Simulation summary

When TaCl5 on the (0001) face of low-quartz SiO2 bearing 9.7 geminal silanol groups per nm² (coverage 0.70 per nm², intact) is calculated with RPBE-D3//r2SCAN+rVV10 (remark: the same calculation in r2SCAN+rVV10 missed its lab check), the adsorption energy (negative if bound) is -0.76 eV.
When atomic Cl adsorbed on chlorinated monoclinic HfO2(-111), with 2.3 terminal Cl and 6.9 bridging Cl per nm² (coverage 0.76 per nm²) is calculated with RPBE-D3//r2SCAN+rVV10 (remark: not checked against measurements), the adsorption energy (negative if bound) is -0.50 eV and the adsorption energy (against half a free Cl2 molecule) is 0.79 eV.